First-principles data

Mg5AlIn [C2/m] was studied in PET-MAD-S 1.6 (machine-learned potential) (remark: doubtful), where its ΔE_mix vs. C2/m Mg5In2 and C2/m Mg5Al2 equals -0.550 meV/atom. Within PET-MAD-S 1.6 (machine-learned potential), ordered Mg5Al0.5In1.5 [Cm] (remark: doubtful) is found to have a ΔE_mix vs. C2/m Mg5In2 and C2/m Mg5Al2 of 0.524 meV/atom.